Calculations on Mg₂Ni₁₀As₃P (space group C2) with MACE-MPA-0 (machine-learned potential) yield a ΔHf of -0.30 eV/atom.
Calculations on ScBi3Sb2S9 (space group P3m1) with rev-vdW-DF2 yield a ΔHf of -0.67 eV/atom.
Calculations on Zr₂N (space group I4₁/amd) with PBEsol+SOC yield a ΔHf of -1.38 eV/atom.
With HSE, we obtain for TaNb2MoC4 (space group P-1) (P-1 order) (remark: doubtful: it includes the strain energy of another functional's geometry) a ΔHf of -0.51 eV/atom.